Computed values

## Cd3BeSe2Te2 (space group P3m1)
SevenNet-l3i5+D3(BJ) (machine-learned potential) results
ΔH_f: -0.40 eV atom⁻¹

## VW2Ge3Si3 (space group Cm)
DFT (PBEsol) results
minimum distance from Ge to its nearest neighbors: 2.627 Å
largest Ge–ligand distance in the first coordination shell: 2.723 Å